{"formula": "Si(001)-(2×1):H with one C atom immediately below the reaction site, which is itself not part of the H coverage", "case": "reaction SiHCl3(g) → SiHCl2* + Cl* (dissociative adsorption) at the two atoms of one dimer (bare Si and bare Si), 2.36 nm² surface cell", "xc": "r²SCAN+rVV10", "R(Si-Si) in the transition-state geometry, new bond [angstrom]": 3.11, "transition-state interatomic distance of the Cl–Si bond made in the reaction [angstrom]": 2.42, "d(Si–Cl) at the TS (bond cleaved) [angstrom]": 2.16, "lower bound on ν‡ (imaginary mode, absolute value) [cm^-1]": 102}
{"formula": "BNB_ads on iridium (211)", "xc": "r²SCAN+rVV10//rev-vdW-DF2", "remark": "the same calculation in rev-vdW-DF2 missed its lab check", "energy of formation from BH3(g), NH3(g) and H2(g) [eV]": -3.77}